Simulation summary

Crystal; Case; Functional; Remark; Rh 3d5/2 core-electron binding energy (CEBE) from E_F on a scale anchored to one measured line [eV]; ΔBE(Rh 3d5/2) vs. the substrate peak [eV]
clean Rh(111); "surface Rh atom (bonded to 9 Rh, and to S of the adsorbate; 0.1 Å above the adsorbate-free surface's top heavy atom; one of 2 alike) beside intact adsorbed EtSH, coverage 1.01 per nm²"; PBEsol ΔSCF on r²SCAN+rVV10 geometries; "its lab check passed, but had no case like this; at best metastable, as a reacted form is lower"; 307.07; -0.15